* BHN(CH₃)₂* → N(CH₃)₂* + BH* on W(110): harmonic transition-state theory on r2SCAN+rVV10//rev-vdW-DF2 (remark: the same calculation in rev-vdW-DF2 missed its lab check on barriers) log10(k1/s⁻¹), forward step, T = 200 °C -0.2, log10(k1/s⁻¹), forward step, T = 300 °C 2.1, log10(k1/s⁻¹), forward step, T = 400 °C 3.8, log10 of the reverse reaction rate per site in s⁻¹ at unit coverages and 300 °C 3.9
* Si(100)-(2×1), with one Cl on each dimer atom, surface Si atom (bonded to Cl and 2 Si, and to O of the adsorbate; 1.9 Å below the adsorbate-free surface's top heavy atom; one of 2 alike) beside reacted H2O2 (split into H2O (with no bond to the surface) and O (on Si)), coverage 0.85 per nm²: HSE06 ΔSCF on r2SCAN+rVV10 geometries (remark: other products may be lower) binding energy Eb of the silicon 2p3/2 level with respect to the vacuum level of the surface without adsorbates (calibrated to one measured line) 106.71 eV, ΔBE(Si 2p3/2) vs. the substrate peak 1.64 eV